Computed values

r²SCAN run on orthorhombic BaLaKS3 [Cmcm], constrained to the BaLaAgS3 lattice finished: calculated energy band gap = 1.71 eV
HSE run on tetragonal ordered SrHf0.5Ti0.5O3 [P4/mmm], 5 GPa finished: a-axis length = 3.985 Å, c-axis length = 7.901 Å, calculated density = 6.586 g cm⁻³, ⟨d_NN⟩ = 2.113 Å, minimum distance from Sr to its nearest neighbors = 2.743 Å, longest Sr–neighbour distance in the first coordination sphere = 2.870 Å
WC run on monoclinic Pb2Te5 [C2/m], constrained to the Sn2Te5 lattice (remark: doubtful: it relaxed to a cell whose proportions differ from the given one's by over 8%) finished: electronic DOS in a window of about ±0.2 eV centered on the Fermi energy = 0.386 states/eV per atom
GFN1-xTB (tight binding) run on monoclinic SnGe4Si7 [Cm], -1% isotropic strain within the (010) plane finished: strain energy = 2.214 meV atom⁻¹, average in-plane stress (tensile positive) = -1.500 GPa